[transition-state theory on r²SCAN+rVV10 (no better than guessing on published processes)] bare Si(100), with buckled dimers (p(2×2)) versus amorphous SiO2 with 4.1 OH per nm², initial uptake of SiHCl3 with no inhibitor, precursor at 10 Pa (remark: this method missed its lab check on sticking probabilities; first steps on ideal surfaces, not a film's selectivity; one patch of a glass that a learned potential made; the slab has a lower form; this approach missed its lab check on selectivity): log10 of the uptake rate on bare Si over that on SiO2 (400 °C) = 4.4, log10 of the uptake rate on bare Si over that on SiO2 (500 °C) = 4.0, log10 of the uptake rate on bare Si over that on SiO2 (600 °C) = 3.6